Calculated properties

BaLaTi₂O₆ [P4/mmm, No. 123] (at 20 GPa) was studied in GGA-PBEsol, where its V/N equals 11.3 Å³/atom.

Hf₆ZrTiN₂ [I4/mmm, No. 139] was studied in HSE03, where its D(E) averaged from about 0.4 eV below to about 0.4 eV above EF equals 0.781 states/eV per atom.

Within HSE, NaLa2TlS4 [P2/m] is found to have a V/N of 27.9 Å³/atom.

Hg2Zn4SeTe5 [P3m1] was studied in Stillinger-Weber (force field), where its bulk modulus B0 equals 50 GPa.

AgGaSnSe4 [Imma] was studied in AM05 (remark: doubtful: the average over energy may be far from the value at the Fermi level itself, and can even change the other way), where its D(E) averaged from about 0.4 eV below to about 0.4 eV above EF equals 0.268 states/eV per atom.

Within HSE06+D3, CS₁₄ [R3̄m, No. 166] (at 0.5 GPa) is found to have a calculated Eg (direct) of 3.674 eV.

Ne [Fm-3m] was studied in r²SCAN+D3(BJ) (remark: doubtful: two programs disagree under rVV10), where its V/N equals 17.3 Å³/atom.

TiFe₂Al [P4/mmm, No. 123] (-1.5% biaxial strain in the (100) plane) was studied in r²SCAN, where its V/N equals 12.0 Å³/atom.

ZnSiO3 [Amm2] was studied in SOGGA, where its bulk modulus B0 equals 110 GPa. As measured, ZnSiO3 (ilmenite) has a bulk modulus of 216 GPa (K' assumed 4, static compression XRD).

Within MACE-MPA-0 (machine-learned potential), Al8P4As3Sb [P3m1] is found to have an elastic constant C44 of 31.61 GPa, a ν_VRH of 0.314, a Vickers hardness (empirical model) of 5.303 GPa, a vL (polycrystal) of 6.433 km s⁻¹, an aggregate shear-wave velocity VS of 3.347 km s⁻¹ and a ΘD (elastic) of 393.7 K.

Within SevenNet-l3i5 (machine-learned potential), MnPt₂Co [I4/mmm, No. 139] (remark: not the ground state) is found to have a formation enthalpy of -0.25 eV/atom.

TaRu₆Al₅ [Cmmm, No. 65] was studied in r²SCAN, where its V/N equals 13.7 Å³/atom.